First-principles data

ThTeO4(0 1 0) surface (Pca21, #29) | r2SCAN+rVV10 | ionization potential (semilocal DFT) 5.19 eV | electron affinity at the semilocal level 1.89 eV
defect chalcopyrite ZnGa2Se4 (I-4), (100) surface | r2SCAN+rVV10 | ionization potential (semilocal DFT) 6.65 eV | electron affinity at the semilocal level 4.60 eV
TiGaLiS4(1 0 0) surface (I-4, #82) | r2SCAN meta-GGA | ionization potential (semilocal DFT) 7.37 eV | electron affinity at the semilocal level 5.67 eV
BeCdO2(1 0 0) surface (Pna21, #33) | r2SCAN+rVV10 | ionization potential (semilocal DFT) 6.02 eV | electron affinity at the semilocal level 4.13 eV
Be2SiAs2I2 (P-4m2), (001) surface | r2SCAN+rVV10 | ionization potential (semilocal DFT) 5.38 eV | electron affinity at the semilocal level 4.07 eV
La2MoO12Te3(1 0 0) surface (Pnma, #62) | r2SCAN+rVV10 | ionization potential (semilocal DFT) 7.07 eV | electron affinity at the semilocal level 3.66 eV
SnHfPbO6(1 1 0) surface (P42nm, #102) | r2SCAN+rVV10 | ionization potential (semilocal DFT) 8.00 eV | electron affinity at the semilocal level 5.94 eV
Tl3TaSe4 (thallium tantalum selenide) (I-43m, #217), (1 1 0) slab | r2SCAN+rVV10 | ionization potential (semilocal DFT) 5.41 eV | electron affinity at the semilocal level 2.99 eV